First-principles data

| formula | space group | theory | result |
|---|---|---|---|
| K2SiTe5 | I4/mcm | r2SCAN+rVV10 | occupied Te 5p band centre relative to the VBM -2.43 eV |
| TlNiVBr6 | C2 | r2SCAN+U+rVV10 | occupied V 3d band centre relative to the VBM -1.71 eV; per-atom electron population of the occupied Br(4p) states 5.4; occupied Br 4p band centre relative to the VBM -2.12 eV |